DFT results

chalcopyrite ZnGeAs₂; r2SCAN0; calculated widest DOS gap near the Fermi level EF: 1.981 eV; calculated electronic gap between occupied and empty levels: 1.981 eV [experiment: band gap 1.15 eV (chalcopyrite, 300 K)]
LiAlMo₂O₈ [P-1]; HSE06 hybrid DFT; calculated widest DOS gap near the Fermi level EF: 5.329 eV; calculated electronic gap between occupied and empty levels: 5.329 eV